1. the reaction Hf(NH2)Br* + H* → Hf(NH2)* + HBr* on Hf/N-terminated HfN(100): harmonic transition-state theory on RPBE//rev-vdW-DF2 (remark: freeing the products takes more than this barrier; the path's real top is probably higher; probably too high; only an estimate, as no saddle converged; a reactant or product has no intact minimum) log₁₀(k$_1$/s⁻¹), forward step, per site with θ = 1 for each adsorbed reactant, T = 200 °C -23.1, log₁₀(k$_1$/s⁻¹), forward step, per site with θ = 1 for each adsorbed reactant, T = 300 °C -16.6, log₁₀(k$_1$/s⁻¹), forward step, per site with θ = 1 for each adsorbed reactant, T = 400 °C -11.9
2. HCOOH(ads) → CHOH(ads) + O(ads) on Mo(110) at a N(CH$_3$)$_2$ precoverage of 4.5 nm⁻², in-plane cell area 1.12 nm²: harmonic transition-state theory on optB88-vdW//rev-vdW-DF2 (remark: the same calculation in rev-vdW-DF2 missed its lab check on clean surfaces' barriers; the layer rearranges into a higher form than its reference, and a lower one may exist) decadic logarithm of the forward rate coefficient in s⁻¹ at 200 °C 9.7, decadic logarithm of the forward rate coefficient in s⁻¹ at 300 °C 10.3, decadic logarithm of the forward rate coefficient in s⁻¹ at 400 °C 10.7, log10 of the reverse rate coefficient in s⁻¹ per surface site at 300 °C, for unit coverages of the reacting species -2.4
3. H abstraction from adsorbed Ru(chd)(CO)$_3$, giving Ru(cyclo[CH$_2$CHCHCHCHCH])(CO)$_3$* and H*, on ruthenium(10-15) bearing a NH precoverage of 5.9 nm⁻², 1.69 nm² cell, chd: 1,3-cyclohexadiene: harmonic transition-state theory on rev-vdW-DF2 (remark: this method missed its lab check on clean surfaces' barriers; the layer rearranges into a higher form than its reference, and a lower one may exist; an adsorbed state may be short-lived; the search may have missed a lower arrangement of the layer; DFT didn't follow the whole path; may be too fast, as any rise to the separated fragments isn't counted) decadic logarithm of the forward rate coefficient in s⁻¹ at 200 °C 0.5, decadic logarithm of the forward rate coefficient in s⁻¹ at 300 °C 2.7, decadic logarithm of the forward rate coefficient in s⁻¹ at 400 °C 4.3
4. CH$_3$CHCHC* → CH$_2$CHCHC* + H* on the Mo/Si-terminated (110) surface of tetragonal MoSi$_2$: harmonic transition-state theory on r2SCAN+rVV10//rev-vdW-DF2 (remark: the same calculation in rev-vdW-DF2 missed its lab check on barriers) decadic logarithm of the forward rate coefficient in s⁻¹ at 200 °C 1.9, decadic logarithm of the forward rate coefficient in s⁻¹ at 300 °C 3.8, decadic logarithm of the forward rate coefficient in s⁻¹ at 400 °C 5.1, log10 of the reverse rate coefficient in s⁻¹ per surface site at 300 °C, for unit coverages of the reacting species 6.4
5. RhCl(CO)$_2$(ads) → Rh(CO)$_2$(ads) + Cl(ads) on Si-terminated RhSi(011), MnP structure with axes b < a < c, at an I precoverage of 7.6 nm⁻², in-plane cell area 1.58 nm²: harmonic transition-state theory on rev-vdW-DF2 (remark: this method missed its lab check on clean surfaces' barriers; the saddle is mainly another motion than the bond's breaking; may be too fast, as any rise to the separated fragments isn't counted) decadic logarithm of the forward rate coefficient in s⁻¹ at 200 °C 0.4, decadic logarithm of the forward rate coefficient in s⁻¹ at 300 °C 2.3, decadic logarithm of the forward rate coefficient in s⁻¹ at 400 °C 3.7
6. the reaction BH3* → BH2* + H* on Ir(111) precovered with 1.9 hfac per nm², 1.61 nm² cell, hfac: hexafluoroacetylacetonate: harmonic transition-state theory on optB88-vdW//rev-vdW-DF2 (remark: the same calculation in rev-vdW-DF2 missed its lab check on clean surfaces' barriers; no saddle was found on the path) decadic logarithm of the forward rate coefficient in s⁻¹ at 200 °C 12.3, decadic logarithm of the forward rate coefficient in s⁻¹ at 300 °C 12.7, decadic logarithm of the forward rate coefficient in s⁻¹ at 400 °C 13.0, log10 of the reverse rate coefficient in s⁻¹ per surface site at 300 °C, for unit coverages of the reacting species 12.5
7. surface step AlCl2* + NiCl2* → AlCl3* + NiCl* on the aluminum-terminated (100) face of NiAl: harmonic transition-state theory on rev-vdW-DF2 (remark: this method missed its lab check on barriers; the saddle has no imaginary mode on a rigid slab; the saddle is only one stage's, and another may be higher; DFT didn't follow the whole path) log₁₀(k$_1$/s⁻¹), forward step, per site with θ = 1 for each adsorbed reactant, T = 200 °C 9.7, log₁₀(k$_1$/s⁻¹), forward step, per site with θ = 1 for each adsorbed reactant, T = 300 °C 10.2, log₁₀(k$_1$/s⁻¹), forward step, per site with θ = 1 for each adsorbed reactant, T = 400 °C 10.6, log10 of the reverse rate coefficient in s⁻¹ per surface site at 300 °C, for unit coverages of the reacting species 9.1
8. H$_2$* + Br* → HBr* + H* on an Si-terminated Mo$_5$Si$_3$(110) slab: harmonic transition-state theory on optB88-vdW//rev-vdW-DF2 (remark: the same calculation in rev-vdW-DF2 missed its lab check on barriers; DFT didn't follow the whole path) log₁₀(k$_1$/s⁻¹), forward step, per site with θ = 1 for each adsorbed reactant, T = 200 °C -6.2, log₁₀(k$_1$/s⁻¹), forward step, per site with θ = 1 for each adsorbed reactant, T = 300 °C -3.5, log₁₀(k$_1$/s⁻¹), forward step, per site with θ = 1 for each adsorbed reactant, T = 400 °C -1.6, log10 of the reverse rate coefficient in s⁻¹ per surface site at 300 °C, for unit coverages of the reacting species 7.8
9. the reaction SiClF3* → SiF3* + Cl* on Co/Si-terminated CoSi2(110): harmonic transition-state theory on RPBE//rev-vdW-DF2 (remark: the reactant is unbound in this method, so this means little) decadic logarithm of the forward rate coefficient in s⁻¹ at 200 °C 2.9, decadic logarithm of the forward rate coefficient in s⁻¹ at 300 °C 4.5, decadic logarithm of the forward rate coefficient in s⁻¹ at 400 °C 5.6
10. reaction Ru(tmm)(CO)3* → Ru(CO)3* + tmm* on Al-terminated RuAl(100) precovered with 3.1 CH3CH(CH2)CH3 per nm², 1.61 nm² cell, tmm: trimethylenemethane: harmonic transition-state theory on RPBE//rev-vdW-DF2 (remark: only an estimate, as no saddle converged; may be too fast, as any rise to the separated fragments isn't counted; the reactant is unbound in this method, so this means little) decadic logarithm of the forward rate coefficient in s⁻¹ at 200 °C -19.3, decadic logarithm of the forward rate coefficient in s⁻¹ at 300 °C -13.7, decadic logarithm of the forward rate coefficient in s⁻¹ at 400 °C -9.8
11. the reaction SiH2F2* → SiH2F* + F* on Ni/Si-terminated NiSi(010) (axes b < a < c): harmonic transition-state theory on RPBE//rev-vdW-DF2 decadic logarithm of the forward rate coefficient in s⁻¹ at 200 °C 4.0, decadic logarithm of the forward rate coefficient in s⁻¹ at 300 °C 5.6, decadic logarithm of the forward rate coefficient in s⁻¹ at 400 °C 6.7, log10 γ at 300 °C, γ = reaction probability per gas-surface collision -9.6
12. decomposition of SiH$_2$I$_2$* to SiHI$_2$* + H* over silicon-terminated NbSi$_2$(10-12) with preadsorbed fluorine (16.3 atoms/nm²), in-plane cell area 1.53 nm²: harmonic transition-state theory on rev-vdW-DF2 (remark: this method missed its lab check on clean surfaces' barriers; the surface itself rearranges; it may split as it lands; the layer has a lower arrangement that the search missed; the layer rearranges into a higher form than its reference, and a lower one may exist; may include a further rebuilding of the surface; only an estimate, as no saddle converged) decadic logarithm of the forward rate coefficient in s⁻¹ at 200 °C -9.5, decadic logarithm of the forward rate coefficient in s⁻¹ at 300 °C -5.6, decadic logarithm of the forward rate coefficient in s⁻¹ at 400 °C -2.8
13. elementary step SiH$_3$N(CH$_3$)$_2$* → SiH$_2$N(CH$_3$)$_2$* + H* on tetragonal WSi$_2$(112) (Si termination) with CO pre-adsorbed at 9.6 per nm², in-plane cell area 1.24 nm²: harmonic transition-state theory on rev-vdW-DF2 (remark: this method missed its lab check on clean surfaces' barriers; the surface itself rearranges; the layer rearranges into a lower form than its reference; an adsorbed state may be short-lived; the layer has a lower arrangement that the search missed; the barrier may be far too high, as the path may not begin at the reactant's lowest pose; the saddle has no imaginary mode on a rigid slab; counts from the reactant's rearranged layer; the search may have missed a lower arrangement of the layer; may include a further rebuilding of the surface; the layer is metastable; may be too fast, as any rise to the separated fragments isn't counted) decadic logarithm of the forward rate coefficient in s⁻¹ at 200 °C 5.9, decadic logarithm of the forward rate coefficient in s⁻¹ at 300 °C 7.1, decadic logarithm of the forward rate coefficient in s⁻¹ at 400 °C 7.9
14. reaction Ti(N(CH3)2)3(Cp)* → Ti(N(CH3)2)2(Cp)* + N(CH3)2* on Si-terminated C54-TiSi2(111) precovered with 2.8 (Cp) per nm², in-plane cell area 1.82 nm²: harmonic transition-state theory on r2SCAN+rVV10//rev-vdW-DF2 (remark: the same calculation in rev-vdW-DF2 missed its lab check on clean surfaces' barriers; may be too fast, as any rise to the separated fragments isn't counted) decadic logarithm of the forward rate coefficient in s⁻¹ at 200 °C -3.1, decadic logarithm of the forward rate coefficient in s⁻¹ at 300 °C -0.6, decadic logarithm of the forward rate coefficient in s⁻¹ at 400 °C 1.2, log10 of the probability of reaction per impinging gas molecule at 300 °C, provided the layer does not block it -12.4
15. reaction Si2H6* → 2 SiH3* on Co/Si-terminated CoSi(100) precovered with 2.6 acac per nm², 1.56 nm² cell, acac: acetylacetonate: harmonic transition-state theory on RPBE//rev-vdW-DF2 (remark: the surface itself rearranges; the layer rearranges into a higher form than its reference, and a lower one may exist; it may split as it lands; the barrier may be too high, as the path starts above the reactants' lowest state; the reactant is unbound in this method, so this means little) decadic logarithm of the forward rate coefficient in s⁻¹ at 200 °C 5.0, decadic logarithm of the forward rate coefficient in s⁻¹ at 300 °C 6.4, decadic logarithm of the forward rate coefficient in s⁻¹ at 400 °C 7.4
16. CH$_3$NH$_2$* dissociation to CH$_3$NH* + H* on the (110) face of Al-terminated D0₂₃ (ZrAl3-type) ZrAl$_3$: harmonic transition-state theory on rev-vdW-DF2 (remark: this method missed its lab check on barriers; a stray imaginary mode, so a lower structure may lie near) decadic logarithm of the forward rate coefficient in s⁻¹ at 200 °C 4.4, decadic logarithm of the forward rate coefficient in s⁻¹ at 300 °C 6.1, decadic logarithm of the forward rate coefficient in s⁻¹ at 400 °C 7.2, log10 of the reverse rate coefficient in s⁻¹ per surface site at 300 °C, for unit coverages of the reacting species -1.6, log10 γ at 300 °C, γ = reaction probability per gas-surface collision -1.2
17. ring-opening reaction of cyclo[CCH(O)CH$_2$CH$_2$CCHCHCH]* to adsorbed CHCHCCH(O)CH$_2$CH$_2$CCH over Rh(100): harmonic transition-state theory on r2SCAN+rVV10//rev-vdW-DF2 (remark: the same calculation in rev-vdW-DF2 missed its lab check on barriers) decadic logarithm of the forward rate coefficient in s⁻¹ at 200 °C 5.2, decadic logarithm of the forward rate coefficient in s⁻¹ at 300 °C 6.6, decadic logarithm of the forward rate coefficient in s⁻¹ at 400 °C 7.6, decadic logarithm of the backward rate coefficient in s⁻¹ at 300 °C 0.7
18. reaction Ir(CH3C(O)CHC(CH2)O)(acac)* → Ir(acac)* + CH3C(O)CHC(CH2)O* on Si-terminated IrSi(011) (axes b < a < c), acac: acetylacetonate: harmonic transition-state theory on rev-vdW-DF2 (remark: this method missed its lab check on barriers; the barrier may be far too high, as the path may not begin at the reactant's lowest pose) decadic logarithm of the forward rate coefficient in s⁻¹ at 400 °C 6.6, log10 of the reverse rate coefficient in s⁻¹ per surface site at 300 °C, for unit coverages of the reacting species -0.6
19. Al–acac bond scission in Al(acac)I2* yielding AlI$_2$* + acac* on Al-terminated Ni$_2$Al$_3$(10-11), acac: acetylacetonate: harmonic transition-state theory on RPBE//rev-vdW-DF2 (remark: DFT didn't follow the whole path) decadic logarithm of the forward rate coefficient in s⁻¹ at 200 °C 6.8, decadic logarithm of the forward rate coefficient in s⁻¹ at 300 °C 8.0, decadic logarithm of the forward rate coefficient in s⁻¹ at 400 °C 8.8, log10 of the reverse rate coefficient in s⁻¹ per surface site at 300 °C, for unit coverages of the reacting species 5.4, log10 γ at 300 °C, γ = reaction probability per gas-surface collision -4.2
20. CH$_3$CHCH$_2$* → CH$_2$CHCH$_2$* + H* on Al/Cu-terminated θ-CuAl$_2$(101): harmonic transition-state theory on rev-vdW-DF2 (remark: this method missed its lab check on barriers) decadic logarithm of the forward rate coefficient in s⁻¹ at 200 °C 7.4, decadic logarithm of the forward rate coefficient in s⁻¹ at 300 °C 8.5, decadic logarithm of the forward rate coefficient in s⁻¹ at 400 °C 9.3, log10 γ at 300 °C, γ = reaction probability per gas-surface collision -5.5
21. loss of one H atom from adsorbed CH$_2$CHO to the Pt(111) surface, leaving CH$_2$CO* and H*: harmonic transition-state theory on RPBE//rev-vdW-DF2 decadic logarithm of the forward rate coefficient in s⁻¹ at 200 °C 11.0, decadic logarithm of the forward rate coefficient in s⁻¹ at 300 °C 11.4, decadic logarithm of the forward rate coefficient in s⁻¹ at 400 °C 11.7, log10 of the reverse rate coefficient in s⁻¹ per surface site at 300 °C, for unit coverages of the reacting species 4.3
22. reaction Al(C2H5)2(EtCp)* → Al(C2H5)(EtCp)* + C2H5* on Al/Co-terminated CoAl(110): harmonic transition-state theory on r2SCAN+rVV10//rev-vdW-DF2 (remark: the same calculation in rev-vdW-DF2 missed its lab check on barriers; an adsorbate's ring lies on the surface, and has nearly left its metal; the slab's lower magnetic state isn't used) decadic logarithm of the forward rate coefficient in s⁻¹ at 200 °C 12.4, decadic logarithm of the forward rate coefficient in s⁻¹ at 300 °C 12.4, decadic logarithm of the forward rate coefficient in s⁻¹ at 400 °C 12.4
23. the reaction Si(CH3)(N(CH3)2)* → SiN(CH3)2* + CH3* on W(110): harmonic transition-state theory on optB88-vdW//rev-vdW-DF2 (remark: the same calculation in rev-vdW-DF2 missed its lab check on barriers) decadic logarithm of the forward rate coefficient in s⁻¹ at 200 °C 1.6, decadic logarithm of the forward rate coefficient in s⁻¹ at 300 °C 3.5, decadic logarithm of the forward rate coefficient in s⁻¹ at 400 °C 4.8, log10 of the reverse rate coefficient in s⁻¹ per surface site at 300 °C, for unit coverages of the reacting species 1.3